Computed values

When thermal ALD of TiN on N/Ti-terminated TiN(100) from Ti(N(CH3)2)2Cl2, then (CH3)3CNH2 (doses: 10 Pa for 2 s then 100 Pa for 10 s, with 5 s purges) is calculated with a mean-field microkinetic model on RPBE//rev-vdW-DF2 (worse than guessing on published processes) (remark: this model missed its lab check; the model lacks some of a nitride's states, so a lack of growth may be false; growth from the precursor alone may be false; the model has no sink for the precursor's carbon, so any that stays limits growth; no growth of TiN; that may be false, as this functional puts deposition too far uphill), the net N GPC at 400 °C is 0.00 atoms/nm² and the net Ti GPC at 400 °C is 0.00 atoms/nm².